Simulation summary

Task: estimate the DFT (r2SCAN) result for BiBO3 (P213).
Answer: electronic dielectric permittivity εel (r2SCAN meta-GGA) 4.06

Task: estimate the DFT (r2SCAN) result for La5YIr3(0 0 1) surface (Cm).
Answer: surface formation energy 0.31 J/m²